Task: estimate the RS-DDH result for a neutral vacant boron site (site 1 of 2) in ErAl₃B₄O₁₂ (R32) (40-atom cell) (remark: doubtful).
Answer: calculated width of the largest electronic gap close to E_F 2.847 eV and calculated occupied-unoccupied gap 2.094 eV

Q: What does PET-OMAD-S (machine-learned potential) give for Nb substituting for V (site 1 of 2) in CaV3Sb4 (Fmmm) (1 in 12)?
A: The substitutional energy is -0.09 eV.